First-principles data

At the r2SCAN+U level, Rb2UBr5F (space group Cm) shows a mean atomic volume of 36.2 Å3/atom.
According to r2SCAN, rhombohedral gold antimonide (Au2Sb3) (space group R-3m, no. 166) has an Au 5d partial density of states at the Fermi level per eV per Au atom of 0.12, a Sb 5s partial density of states at the Fermi level per eV per Sb atom of 0.050 and a Sb 5p partial density of states at the Fermi level per eV per Sb atom of 0.57.